Computed values

CoRuPd2Si2 (No. 115)
functional: BEEF-vdW
remark: doubtful: it includes the strain energy of another functional's geometry
mixing enthalpy with respect to P4/nmm CoPdSi and P4/nmm RuPdSi: -11.59 meV/atom